Simulation summary

| Formula | Symmetry | System | Theory | Result |
|---|---|---|---|---|
| MgO2Zn | Pmc2_1 | C_{O} center, ordered alloy, 2a site coordinated by 2 Mg and 2 Zn at an average distance of 1.98 Å | r2SCAN meta-GGA | QTAIM charge of the C atom with the defect in the +6 charge state 2.32 e; QTAIM charge of the C atom with the defect in the +4 charge state 1.24 e; QTAIM charge of the C atom with the defect in the +3 charge state 1.24 e; QTAIM charge of the C atom with the defect in the +2 charge state 1.17 e; QTAIM charge of the C atom with the defect in the 0 charge state -1.28 e; QTAIM charge of the C atom with the defect in the -1 charge state -1.70 e |
| galena (PbS) | - | C_{i} center | r2SCAN+rVV10 | QTAIM charge of the C atom with the defect in the +4 charge state -0.53 e; QTAIM charge of the C atom with the defect in the +1 charge state -0.79 e; QTAIM charge of the C atom with the defect in the -1 charge state -0.94 e |